TiS3 (space group P21/m), Cu substituting for Ti (CuTi), substitution level 1/8 by rVV10 -> unit-cell edge length a 5.091 angstrom, unit-cell parameter b 3.452 angstrom, lattice constant c 8.890 angstrom, average bond length at the dopant site (8 nearest neighbors) 2.688 angstrom, volumetric strain based on volume per atom 2.161 %
alpha-Na2UO4 (100), film thickness 5.7 Å by DFT-r2SCAN -> specific surface energy 0.58 J m⁻²
Ti4Co5Ag (110) (space group P4/mmm), film thickness 4.2 Å by PET-OMat-S (machine-learned potential) -> specific surface energy 1.67 J m⁻²
Ta4WRu (space group P4/mmm) by DFT-PBEsol -> V/N 16.5 Å³ per atom
HfZrIr3W (space group R3m) by MACE-MPA-0 (machine-learned potential) -> incompressibility 255 GPa
Ge2MnSe4 (space group R-3m), Fe substituting for Mn (FeMn), substitution level 1/4 by PET-OMat-S (machine-learned potential) (remark: doubtful: it includes the strain energy of another functional's geometry) -> ΔE_sub 0.92 eV
TiRu2Ge, (110) slab, roughly 8 angstroms thick by DFT-PBEsol -> calculated bandgap 0.00 eV
RbH (space group Pm-3m), Ba substituting for Rb, 1 in 16 by DFT-PBEsol (remark: doubtful: the moment doesn't fit the electron count, so bands are partly filled on this k-mesh) -> total magnetization of the cell 0.778 μ_B, maximum atom-resolved spin moment 0.035 μ_B
VCdI4 (space group C2/m), 2D form, 2-layer-thick film by HSE06+D3 -> maximum atom-resolved spin moment 2.680 μ_B
W3S2 (space group I4/mmm) by GFN1-xTB (tight binding) -> mean density of states in a window of roughly ±0.4 eV centred on EF 0.721 states/eV per atom
Ga2Al2S2Te3Se (space group P1) by DFT-PBEsol -> reciprocal of the direction-averaged inverse hole effective mass 0.437 m0, arithmetic mean of the Voigt and Reuss shear moduli 17.94 GPa, E_Hill 44.06 GPa, ω_max(Γ) of the simulation cell 460.0 cm⁻¹, E_mix (ref. GaAlSSe2 and GaAlSTe2, both Cc) 8.998 meV atom⁻¹, VRH Poisson's ratio 0.228
BaYPd2Ga2 (11-20) (space group P-3m1), film thickness 6.8 Å by PET-MAD-S 1.6 (machine-learned potential) -> specific surface energy 1.04 J m⁻²
Mg3Ge2 (100) (space group P43212), film thickness 8.0 Å by DFT (LDA) (remark: doubtful: it includes the strain energy of another functional's geometry) -> specific surface energy 0.75 J m⁻²
Zr2ZnN (space group R-3m), Ti substituting for Zr (TiZr), substitution level 1/14 by DFT-r2SCAN -> unit-cell edge length a 3.261 angstrom, lattice constant c 20.59 angstrom, average bond length at the dopant site (3 nearest neighbors) 2.082 angstrom, volumetric strain based on volume per atom -1.729 %
LaNi3Zn2, (110) slab, ≈12-Å-thick layer with the outermost Ni substituted by Cu, indices in the ordered crystal's lattice basis by DFT-r2SCAN -> mean density of states in a window of roughly ±0.2 eV centred on EF 0.454 states/eV per atom
GeSi15 (space group R3), Sb substituting for Si (SbSi) (site 5 of 7), substitution level 1/30 by DFT-r2SCAN -> ΔE_sub 0.67 eV